Computed values

Within r2SCAN, hexagonal LiSrAsO4 (10-11) [P6_3] (another cut) is found to have a surface formation energy of 0.73 J/m².
Within the bands' velocities (r2SCAN, with PBEsol's spin-orbit correction), Os2B [P63/mmc] (spin-orbit: if heavy) is found to have an unscreened plasma frequency (r2SCAN, spin-orbit corrected where applicable) of 5.58 eV.
Within HSE06, monoclinic Rb4KTlCd2Ga2Se8 [Pc] is found to have a formation energy per atom of -1.03 eV per atom.
trigonal LiTaFe2Si2 (0001) [P-3m1] was studied in r2SCAN, where its surface formation energy equals 0.73 J/m².
orthorhombic CuTa3O8 [Ibam] was studied in r2SCAN, where its total magnetic moment per atom equals 0.00 μB per atom.
orthorhombic calcium hafnate was studied in HSE06, where its computed min. direct gap equals 6.15 eV.
Within Meep, on r2SCAN+rVV10 with the gap of HSE06, LiInGaGeAs [R3m] is found to have a WGP extinction ratio at 365 nm of 49.5 dB and a WGP transmission T (λ = 365 nm) of 59 %.
Within r2SCAN, from the optical spectrum, trigonal AgTe2 [P-3m1] (wavelength: 1240, thickness: 10) is found to have a conduction-electron plasma energy of 6.85 eV.
Within PBEsol, Zn3BeB6O13 [R3m] is found to have a computed band gap of 3.82 eV.
Within r2SCAN, monoclinic FeCo4Ga [C2/m] is found to have a formation energy per atom of -0.11 eV per atom.
Within r2SCAN+rVV10, rhombohedral TlCu3In6GeTeSe12 [R3] is found to have a formation energy per atom of -0.52 eV per atom.
Within HSE06, tetragonal HgCd3GeTe6 [P-42_1m] is found to have an average volume per atom of 35.4 Å^3/atom.